DFT results

Calculations on YScPtPd (F-43m, cubic) with HSE06 hybrid DFT yield an atomic volume of 19.6 Å3/atom.
Calculations on 3R-YCuO2 (uniaxial strain ∥ [11-20]: -1%) with DFT (PBEsol) yield an atomic volume of 15.0 Å3/atom.
Calculations on TiMo3C2N2 (P-3m1) with optB88-vdW yield a DOS within ~0.2 eV of EF of 0.437 states/eV per atom.
With r2SCAN+D3(BJ), we obtain for F (Fmmm, orthorhombic) (P = 2 GPa) (remark: without LO-TO splitting) a highest phonon wavenumber at q = 0 (without LO–TO splitting) of 1031 1/cm.
Calculations on Mg3ZnN (Pm-3m, cubic) with HSE06 hybrid DFT yield a calculated bandgap energy of 0.00 eV.
With r2SCAN meta-GGA, we obtain for Cd2MgHg2ZnS6 (Cm) a length of lattice vector a of 15.13 Å, a b-axis length of 4.078 Å, a lattice constant c of 9.709 Å, a density of 5.220 g/cm^3, a nearest-neighbor distance averaged over all atoms of 2.454 Å and a β (conventional cell) of 105.3 degrees.
Calculations on PdPtZn10 (C2/m, monoclinic) with PET-OMAD-S (machine-learned potential) yield a bulk modulus B0 of 119 GPa.
Calculations on BaAuZn2 (R-3m, rhombohedral) with DFT (PBEsol) yield a DOS within ~0.2 eV of EF of 0.685 states/eV per atom, a ⟨vF⟩ of 5.168 10⁵ m/s, a G_VRH of 16.22 GPa, a Young's modulus E in the Hill approximation of 44.06 GPa, an elastic stiffness coefficient c11 of 110.2 GPa and an elastic stiffness coefficient c12 of 55.43 GPa.
With HSE12s, we obtain for bcc In a DOS within ~0.4 eV of EF of 0.427 states/eV per atom.
With PET-OMat-S (machine-learned potential), we obtain for TaWMo2N4 (Amm2, orthorhombic) a bulk modulus B0 of 359 GPa.
With DFT-LDA, we obtain for PtN2O2 (R-3m, rhombohedral) (remark: doubtful: it relaxed to a cell whose proportions differ from the given one's by over 8%; without LO-TO splitting) a highest phonon wavenumber at q = 0 (without LO–TO splitting) of 2288 1/cm.
Calculations on MgCdSeTe (I212121, orthorhombic) with r2SCAN meta-GGA yield an atomic volume of 30.8 Å3/atom.
With TM, we obtain for MgZrIrAl (F-43m, cubic) an atomic volume of 16.4 Å3/atom.
Calculations on Ag2Sc2S3Se (C2) (+2% biaxial strain in the (001) plane, other dimensions held) with HSE06 hybrid DFT yield a calculated bandgap energy of 2.76 eV.
Calculations on CuAg7Ge (Imm2) with HSE06 hybrid DFT yield a calculated bandgap energy of 0.00 eV.
With DFT (PBEsol), we obtain for Pb5STe4 (R-3m) a bulk modulus B0 of 47 GPa.